Calculated properties

Al4 Ir1 Np1 Si2 (space group P4/mmm) by r2SCAN meta-GGA -> magnetic moment per atom 0.00 Bohr magnetons per atom
Br6 K1 Mg1 Tm1 (space group P-31c) by HSE06 hybrid DFT (remark: 4f levels left out) -> calculated E_gap 5.73 eV
Se5 Sn1 Sr2 Te1 (space group Cmc2_1) by r2SCAN+rVV10 -> nearest-neighbour Sn–Se distance 2.57 Å, nearest-neighbour Te–Se distance 2.57 Å, nearest-neighbour Sr–Se distance 3.20 Å
MgGaRhO4 (space group Imma) by r2SCAN meta-GGA -> effective mass of holes in the c direction 1.7 m0, hole effective mass along the a axis 2.1 m0, effective hole mass parallel to b 2.2 m0
Al2 Co1 Cu1 Ir2 Zr2 (space group P-4m2) by r2SCAN meta-GGA -> Zr 4d PDOS at E_F (states/eV/Zr atom) 0.60, Co 3d PDOS at E_F (states/eV/Co atom) 0.40, Ir 5d PDOS at E_F (states/eV/Ir atom) 0.40, Cu 3d PDOS at E_F (states/eV/Cu atom) 0.22, Al 3p PDOS at E_F (states/eV/Al atom) 0.37
Ca2 Ga3 Sr1 (space group Cmmm) by r2SCAN meta-GGA -> shear modulus 24.8 GPa, Young's modulus (Y) 61.2 GPa, ν 0.24, mass per unit volume 4.02 g/cm3, bulk modulus −V(∂P/∂V) 38.5 GPa, elastic anisotropy index Aᵁ 1.9
Eu1 I3 In1 (space group Cmcm) by r2SCAN+rVV10 -> magnetic moment per atom 1.40 Bohr magnetons per atom
Br5 K1 Rb2 Zn1 (space group I4/mcm) by r2SCAN+rVV10 -> electron density-of-states effective mass 0.39 m0, effective density of states in the conduction band at 300 K 6e+18 cm^-3, energy offset of the second conduction band from the first 1.14 eV, hole effective mass 4.0 m0, m*_DOS,h 3.3 m0, effective density of states at the valence band edge at 300 K 1.5e+20 cm^-3
C1 N4 Sr4 (space group Pnma) by r2SCAN shifted to the HSE06 gap -> long-wavelength index of refraction 2.18, high-frequency dielectric constant 4.77, RI at 589 nm 2.36, long-wavelength refractive-index anisotropy 0.137, refractive-index anisotropy at 589 nm 0.139, direct optical absorption onset E_onset at 1 μm⁻¹ 2.53 eV
Co1 O6 Ru1 Sr3 (space group C2/c) by r2SCAN+U -> elastic stiffness C11 200 GPa, elastic stiffness C12 81.0 GPa, elastic stiffness C13 75.1 GPa, elastic stiffness C22 201 GPa, elastic stiffness C23 76.8 GPa, elastic stiffness C33 162 GPa
C4H6ClN3O5 (space group Pca2_1) by r2SCAN+rVV10 -> energy offset between the first and second valence bands 0.00 eV
Ca1 Cu2 Ga1 (space group P6_3/mmc) by r2SCAN meta-GGA -> L* (CIELAB colour) 78, CIE a* 10, color parameter b* 3, CIELAB chroma 10
As1 La1 S1 (space group I4/mmm) by r2SCAN meta-GGA -> incompressibility 81 GPa
VMoO5 (space group P1) by r2SCAN+U+rVV10 -> ⟨q_Bader⟩(V) 2.22 e, ⟨q_Bader⟩(Mo) 2.83 e, ⟨q_Bader⟩(O) -1.01 e
Gd1 Pd1 Tl1 (space group P-62m) by r2SCAN meta-GGA -> volume scaling exponent of the magnetic moment 0.08, bulk modulus −V(∂P/∂V) 88.9 GPa
Cu2 F12 Ra2 V1 (space group P-1) by r2SCAN+U -> V-site V_zz 7.19 ×10²¹ V/m², EFG asymmetry parameter η at the V site 0.46, absolute value of the nuclear quadrupole coupling constant of vanadium 9.03 MHz, highest V NQR frequency 1.89 MHz